{"formula": "α-Al2O3", "sg": "R-3c", "case": "B on O's site", "xc": "r2SCAN", "on-site magnetic moment of B in the +4 charge state, integrated over the PAW sphere [Bohr magnetons]": 0.26}